Computed values

Task: estimate the DD-r2SCAN result for a Ti interstitial defect (Ti_i) in silicon (lowest formation energy configuration for each q).
Answer: lowest principal value of the force dipole tensor at defect charge q = +2, Fermi level at the top of the valence band (positive when it dilates the crystal) 6.5 eV, middle of the three eigenvalues of the elastic dipole P, charge state q = +2, Fermi level pinned at the VBM, P > 0 for expansion 6.5 eV and elastic dipole tensor, max. principal value (q = +2, E_F at VBM, > 0 for expansion) 7.1 eV

Q: What does PBE0-D3(BJ) on r2SCAN+rVV10 geometries give for one H2O molecule in Si28B24N54C8H10 model of amorphous SiBCN with 8 at.% hydrogen (remark: not checked against measurements; the glass is a bond-switching model; for the intact gas, which may also react with the glass)?
A: The median lowest-site insertion energy E_ins (5 cells, free-gas reference, negative = bound) is -0.95 eV.

Task: estimate the r²SCAN result for Pbcn HfO2 (epitaxially strained to the (011) plane of the polar phase at +3% biaxial strain, in its own lowest-energy orientation) (remark: not checked against measurements).
Answer: energy difference from the polar Pca2_1 film, E − E_film(Pca2_1) 2.4 meV per formula unit

Task: estimate the r²SCAN result for Mg and Sn co-doped wurtzite GaN (8.33% and 8.33% of cation sites, respectively) (relaxed lattice parameters and positions (zero stress), one Ga40Mg4Sn4N48 SQS, no configurational averaging) (remark: the same calculation in r2SCAN+rVV10 missed its lab check).
Answer: high-frequency dielectric constant perpendicular to the c axis 5.54 and optical dielectric constant along the c-axis 5.74

Q: What does scalar-relativistic ωB97M-V give for an isolated neutral Ar–In atom pair (lowest electronic state found, head-on collision, vs. center-of-mass energy) (remark: not checked against measurements)?
A: The distance of closest approach r_0 at E = 1 eV is 2.402 Å, the distance of closest approach r_0 at E = 3 eV is 2.077 Å, the distance of closest approach r_0 at E = 10 eV is 1.727 Å, the distance of closest approach r_0 at E = 30 eV is 1.422 Å, the distance of closest approach r_0 at E = 100 eV is 1.091 Å and the distance of closest approach r_0 at E = 300 eV is 0.825 Å.

Task: estimate the HSE06 ΔSCF on r2SCAN+rVV10 geometries result for an N atom (bonded to 2 C and Si, and to Zr of the surface; one of 2 alike) of intact adsorbed SiMe2(NMe2)2 on clean (-111) face of ZrO2 in the monoclinic phase (coverage 0.75 × 10¹⁴ cm⁻²) (remark: its lab check passed, but had no case like this).
Answer: N 1s core-level binding energy (CLBE, from the surface's pre-adsorption vacuum level, aligned to one measured peak) 404.56 eV

Task: estimate the r²SCAN result for 4H-SiC (P63mc) doped with nitrogen to 3.0×10²¹ cm⁻³ (6.25% of the carbon sites) (periodic array of neutral dopants, site beside 4 Si (quasi-cubic), at the undoped r2SCAN lattice, a competing form, moved to the site beside 4 Si (hexagonal), site symmetry 3m) (remark: not checked against measurements).
Answer: energy relative to the preferred configuration with 3m site symmetry 0.05 eV, mean nearest-neighbour distance of nitrogen 1.922 Å, shortest N nearest-neighbor distance 1.908 Å, longest N nearest-neighbor bond length 1.927 Å and distance of N from the ideal lattice position 0.00 Å

Q: What does LDA give for a stack of two oppositely oriented PtSe2 monolayers in the AbC CbA arrangement (under +2% biaxial strain, stacking listed bottom to top, anions in uppercase) (remark: not checked against measurements)?
A: The ΔE vs. AbC AcB stacking is 162.08 meV per unit cell and the interlayer gap Δz between the interfacial atomic planes is 3.677 Å.